First-principles data

Within r²SCAN, substitutional arsenic on the selenium site in tetragonal PtSe (space group P4$_2$/mmc) (site fraction 1/16) is found to have a lattice constant a of 3.657 Å, a lattice constant c of 6.464 Å, a mean distance from the doped site to its 4 nearest neighbours of 2.408 Å and a change in volume per atom of -0.141 %. Substitutional strontium on the barium site in orthorhombic Ba$_2$ZrTiO$_6$ (space group Amm2) (site fraction 1/8) was studied in GGA-PBEsol, where its lattice constant a equals 8.045 Å, its lattice constant b equals 5.820 Å, its lattice constant c equals 5.861 Å, its mean distance from the doped site to its 12 nearest neighbours equals 2.875 Å and its change in volume per atom equals -0.573 %. Ga substituting for Hg in CdHg2Te3 (space group C2) (1 in 8) was studied in r²SCAN, where its lattice constant a equals 7.817 Å, its lattice constant b equals 4.689 Å, its lattice constant c equals 10.63 Å, its mean distance from the doped site to its 2 nearest neighbours equals 2.657 Å and its change in volume per atom equals -1.518 %. Within GGA-PBEsol, Ti2Pt2GeSi (space group R3m) is found to have a lattice constant a of 4.155 Å, a lattice constant c of 20.38 Å, a density of 9.589 g/cm³, a mean distance to the nearest neighbour of 2.524 Å and a shortest distance between two atoms of 2.505 Å. Sn substituting for Si in MoGeSi (space group I4mm) (1 in 9) was studied in GGA-PBEsol, where its lattice constant a equals 3.270 Å, its lattice constant c equals 8.082 Å, its mean distance from the doped site to its 10 nearest neighbours equals 2.736 Å and its change in volume per atom equals 2.390 %. rhombohedral dialuminum trisulfide (space group R-3c) was studied in GGA-PBEsol, where its lattice constant a equals 6.024 Å, its lattice constant c equals 16.30 Å, its density equals 2.919 g/cm³, its mean distance to the nearest neighbour equals 2.371 Å and its shortest distance between two atoms equals 2.371 Å. As measured, it has a density of 2.36 g/cm³ (γ). monoclinic ordered PbSe$_{0.6}$Te$_{0.4}$ (space group C2/m) was studied in GGA-PBE, where its lattice constant a equals 14.88 Å, its lattice constant b equals 4.489 Å, its lattice constant c equals 11.02 Å, its density equals 7.921 g/cm³, its mean distance to the nearest neighbour equals 3.129 Å and its β of the conventional cell equals 119.5 °. Within GGA-PBEsol, Zn substituting for Li (site 1 of 2) in Li4NaF5 (space group I4/mmm) (1 in 20) is found to have a lattice constant a of 3.006 Å, a lattice constant c of 21.04 Å, a mean distance from the doped site to its 6 nearest neighbours of 2.260 Å and a change in volume per atom of 4.019 %.